DFT results

V_O in beta-Cs2SO4 (Wyck. 4c, x/a = 0.44, y/b = 0.25, z/c = 0.59) was studied in r2SCAN with HSE06 band edges (remark: further charges may be stable; From another starting structure this defect rearranged the whole cell, so a lower form exists, its energies are upper limits, and its levels may be wrong), where its number of unpaired electrons in the +1 charge state equals 1 and its number of unpaired electrons in the 0 charge state equals 0.00.
Within r2SCAN with HSE06 band edges, O_i in ordered Sn0.75Ge0.25O2 in Immm is found to have a number of unpaired electrons in the +1 charge state of 1 and a number of unpaired electrons in the 0 charge state of 0.00.